At the BEEF-vdW level, RhCu2 (P-3m1) shows an ab-plane ρ × λ of 6.627 10⁻¹⁶ Ω m² and a ρλ along the c-axis of 8.677 10⁻¹⁶ Ω m².
According to PBEsol, intermetallic HfBe$_2$ (#191) has an ab-plane ρ × λ of 11.05 10⁻¹⁶ Ω m² and a ρλ along the c-axis of 6.820 10⁻¹⁶ Ω m².
According to PBEsol, Pd (uniaxially strained by -1.6% along [111]) has an ab-plane ρ × λ of 4.250 10⁻¹⁶ Ω m², a ρλ along the c-axis of 3.498 10⁻¹⁶ Ω m², an energy difference ΔE with respect to the unstrained lattice of 2.276 meV atom⁻¹ and a σ (uniaxial, tension positive) of -3.333 GPa.
According to PBEsol, tetragonal SrCa2AuN (P4/mmm) has an ab-plane ρ × λ of 23.02 10⁻¹⁶ Ω m², a ρλ along the c-axis of 23.01 10⁻¹⁶ Ω m², a Poisson's ratio (Hill) of 0.262, a longitudinal sound speed in the polycrystalline material of 4.194 km/s, a v$_t$ (polycrystal) of 2.382 km/s and a Debye temperature from elastic wave velocities of 276.1 K.
According to r2SCAN, intermetallic ZrPdCu (#107) has an ab-plane ρ × λ of 13.32 10⁻¹⁶ Ω m² and a ρλ along the c-axis of 17.38 10⁻¹⁶ Ω m².
At the PBEsol level, CHfNZr (#160) shows an ab-plane ρ × λ of 10.28 10⁻¹⁶ Ω m² and a ρλ along the c-axis of 10.53 10⁻¹⁶ Ω m².
At the PBEsol level, ReRu2 (P63/mmc) shows an ab-plane ρ × λ of 5.964 10⁻¹⁶ Ω m², a ρλ along the c-axis of 6.494 10⁻¹⁶ Ω m², a Poisson's ratio (Hill) of 0.251, a longitudinal sound speed in the polycrystalline material of 6.432 km/s, a v$_t$ (polycrystal) of 3.707 km/s and a Debye temperature from elastic wave velocities of 511.6 K.
According to r2SCAN, intermetallic MgCu$_2$In (#123) has an ab-plane ρ × λ of 10.95 10⁻¹⁶ Ω m² and a ρλ along the c-axis of 8.865 10⁻¹⁶ Ω m².
According to PBEsol, intermetallic Ta$_3$W$_2$Ru (#123) has an ab-plane ρ × λ of 10.20 10⁻¹⁶ Ω m², a ρλ along the c-axis of 12.29 10⁻¹⁶ Ω m², a Poisson's ratio (Hill) of 0.335, a longitudinal sound speed in the polycrystalline material of 4.825 km/s, a v$_t$ (polycrystal) of 2.404 km/s and a Debye temperature from elastic wave velocities of 317.4 K.
According to r2SCAN+rVV10, IrPt3 (I4/mmm) has an ab-plane ρ × λ of 4.548 10⁻¹⁶ Ω m² and a ρλ along the c-axis of 5.997 10⁻¹⁶ Ω m².
At the r2SCAN level, intermetallic Y$_2$ScAg (#99) (at the lattice parameters of Y$_2$ScZn) shows an ab-plane ρ × λ of 10.87 10⁻¹⁶ Ω m² and a ρλ along the c-axis of 27.84 10⁻¹⁶ Ω m².
According to PBEsol, the scandium sulfide Sc$_2$S (#164) (at the lattice parameters of Sc$_2$Se) has an ab-plane ρ × λ of 20.30 10⁻¹⁶ Ω m² and a ρλ along the c-axis of 20.32 10⁻¹⁶ Ω m².
At the r2SCAN level, intermetallic Ni$_2$CuGa (#119) shows an ab-plane ρ × λ of 10.76 10⁻¹⁶ Ω m² and a ρλ along the c-axis of 5.977 10⁻¹⁶ Ω m².
According to r2SCAN, intermetallic SrAgCu$_2$ (#166) has an ab-plane ρ × λ of 11.75 10⁻¹⁶ Ω m² and a ρλ along the c-axis of 26.46 10⁻¹⁶ Ω m².
According to r2SCAN, BaSr2Mg (P4mm) has an ab-plane ρ × λ of 27.89 10⁻¹⁶ Ω m² and a ρλ along the c-axis of 29.04 10⁻¹⁶ Ω m².
According to GAM, AsSi (#107) (at the lattice parameters of GeAs) has an ab-plane ρ × λ of 8.929 10⁻¹⁶ Ω m² and a ρλ along the c-axis of 123.7 10⁻¹⁶ Ω m².
According to r2SCAN, BSi (#160) (at the lattice parameters of AlB) has an ab-plane ρ × λ of 6.683 10⁻¹⁶ Ω m² and a ρλ along the c-axis of 5.739 10⁻¹⁶ Ω m².
At the PBEsol level, Ta2W2Cu (I4/mmm) shows an ab-plane ρ × λ of 11.20 10⁻¹⁶ Ω m², a ρλ along the c-axis of 17.24 10⁻¹⁶ Ω m², a Poisson's ratio (Hill) of 0.342, a longitudinal sound speed in the polycrystalline material of 4.630 km/s, a v$_t$ (polycrystal) of 2.267 km/s and a Debye temperature from elastic wave velocities of 303.0 K.
According to AM05, intermetallic NbCu (#123) (at the lattice parameters of NbPt) has an ab-plane ρ × λ of 4.924 10⁻¹⁶ Ω m² and a ρλ along the c-axis of 10.21 10⁻¹⁶ Ω m².
According to PBEsol, intermetallic Sc$_2$Ru$_3$Ni (#166) has an ab-plane ρ × λ of 12.02 10⁻¹⁶ Ω m², a ρλ along the c-axis of 53.67 10⁻¹⁶ Ω m², a Poisson's ratio (Hill) of 0.341, a longitudinal sound speed in the polycrystalline material of 5.937 km/s, a v$_t$ (polycrystal) of 2.916 km/s and a Debye temperature from elastic wave velocities of 393.7 K.
According to PBEsol, Hf2InC (R3m) has an ab-plane ρ × λ of 15.54 10⁻¹⁶ Ω m², a ρλ along the c-axis of 146.8 10⁻¹⁶ Ω m² and an energy difference ΔE with respect to the P63/mmc phase of 25.90 meV atom⁻¹.
At the r2SCAN level, intermetallic ScZrZn$_2$ (#123) shows an ab-plane ρ × λ of 12.39 10⁻¹⁶ Ω m² and a ρλ along the c-axis of 20.21 10⁻¹⁶ Ω m².
At the PBEsol level, intermetallic LaNiCu$_2$ (#166) (at the lattice parameters of SrNiCu$_2$) shows an ab-plane ρ × λ of 10.70 10⁻¹⁶ Ω m² and a ρλ along the c-axis of 15.54 10⁻¹⁶ Ω m².
At the r2SCAN level, intermetallic Zr$_3$Ni (#123) shows an ab-plane ρ × λ of 12.49 10⁻¹⁶ Ω m² and a ρλ along the c-axis of 12.45 10⁻¹⁶ Ω m².